First-principles data

## Zr2VAuN [P4/mmm]
MACE-MPA-0 (machine-learned potential) results
arithmetic mean of the Voigt and Reuss shear moduli: 63.25 GPa
VRH Young's modulus: 165.4 GPa
single-crystal elastic constant C11: 227.8 GPa
single-crystal elastic constant C12: 65.06 GPa
single-crystal elastic constant C13: 106.1 GPa
single-crystal elastic constant C33: 307.7 GPa

## rhombohedral PbCd5S6 [R3, No. 146]
SevenNet-0 (machine-learned potential) results
arithmetic mean of the Voigt and Reuss shear moduli: 12.10 GPa
VRH Young's modulus: 33.44 GPa
single-crystal elastic constant C11: 64.76 GPa
single-crystal elastic constant C12: 40.50 GPa
single-crystal elastic constant C13: 37.85 GPa
single-crystal elastic constant C33: 63.79 GPa

## cubic LiScAuIn [F-43m, No. 216]
PET-MAD-S 1.6 (machine-learned potential) results
arithmetic mean of the Voigt and Reuss shear moduli: 39.06 GPa
VRH Young's modulus: 101.4 GPa
single-crystal elastic constant C11: 106.3 GPa
single-crystal elastic constant C12: 72.36 GPa
single-crystal elastic constant C44: 67.59 GPa
Hill-averaged Poisson ratio: 0.298

## hexagonal CuAuAl2O4 [P-6m2, No. 187], 1:1 superlattice
PET-OMat-S (machine-learned potential) results
arithmetic mean of the Voigt and Reuss shear moduli: 75.83 GPa
VRH Young's modulus: 197.9 GPa
highest Γ-point phonon frequency of the simulation cell: 762.3 1/cm
Hill-averaged Poisson ratio: 0.305
polycrystalline P-wave velocity: 6.106 km s⁻¹
polycrystalline transverse sound velocity: 3.234 km s⁻¹

## orthorhombic ordered Ba2Sb0.5P0.5 [Cmcm, No. 63]
PBEsol results
arithmetic mean of the Voigt and Reuss shear moduli: 13.56 GPa
VRH Young's modulus: 34.95 GPa
highest Γ-point phonon frequency of the simulation cell: 177.5 1/cm
Hill-averaged Poisson ratio: 0.288
polycrystalline P-wave velocity: 2.965 km s⁻¹
polycrystalline transverse sound velocity: 1.617 km s⁻¹

## cubic Co3PdMn4 [Im-3m, No. 229]
PET-OMat-S (machine-learned potential) results
arithmetic mean of the Voigt and Reuss shear moduli: 77.18 GPa
VRH Young's modulus: 205.2 GPa
single-crystal elastic constant C11: 262.7 GPa
single-crystal elastic constant C12: 168.6 GPa
single-crystal elastic constant C44: 107.5 GPa
Hill-averaged Poisson ratio: 0.329

## tetragonal Ag2TeI4 [I4/m, No. 87]
GFN1-xTB (tight binding) results
arithmetic mean of the Voigt and Reuss shear moduli: 6.44 GPa
VRH Young's modulus: 15.99 GPa
single-crystal elastic constant C11: 19.16 GPa
single-crystal elastic constant C12: 0.00 GPa
single-crystal elastic constant C13: 8.08 GPa

## orthorhombic Y2CuGe [Amm2, No. 38]
PET-OMAD-S (machine-learned potential) results
arithmetic mean of the Voigt and Reuss shear moduli: 39.06 GPa
VRH Young's modulus: 99.34 GPa
Hill-averaged Poisson ratio: 0.272
polycrystalline P-wave velocity: 4.560 km s⁻¹
polycrystalline transverse sound velocity: 2.553 km s⁻¹
Θ_D (elastic): 303.1 K

## monoclinic ordered Al0.4In0.2Ga0.4As [Cm, No. 8]
PET-OMAD-S (machine-learned potential) results
arithmetic mean of the Voigt and Reuss shear moduli: 32.86 GPa
VRH Young's modulus: 83.76 GPa
highest Γ-point phonon frequency of the simulation cell: 348.0 1/cm
mixing energy relative to Al3Ga2As5 and In3Ga2As5 in the Imm2 structure: 3.269 meV/atom
Hill-averaged Poisson ratio: 0.275
empirically estimated Vickers hardness: 4.962 GPa

## rhombohedral ordered Mg0.75Hg0.25S0.5Se0.5 [R3m, No. 160]
SevenNet-0 (machine-learned potential) results
arithmetic mean of the Voigt and Reuss shear moduli: 15.17 GPa
VRH Young's modulus: 41.16 GPa
single-crystal elastic constant C11: 72.87 GPa
single-crystal elastic constant C12: 37.69 GPa
single-crystal elastic constant C13: 31.99 GPa
single-crystal elastic constant C33: 82.24 GPa

## trigonal K3H2Cl [P-3m1, No. 164]
SevenNet-0 (machine-learned potential) results
arithmetic mean of the Voigt and Reuss shear moduli: 9.34 GPa
VRH Young's modulus: 23.35 GPa
single-crystal elastic constant C11: 28.26 GPa
single-crystal elastic constant C12: 10.23 GPa
single-crystal elastic constant C13: 10.06 GPa
single-crystal elastic constant C33: 23.81 GPa

## trigonal HfWN [P31m, No. 157]
MACE-MPA-0 (machine-learned potential) results
arithmetic mean of the Voigt and Reuss shear moduli: 72.48 GPa
VRH Young's modulus: 188.0 GPa
single-crystal elastic constant C11: 281.1 GPa
single-crystal elastic constant C12: 104.5 GPa
single-crystal elastic constant C13: 101.2 GPa
single-crystal elastic constant C33: 220.8 GPa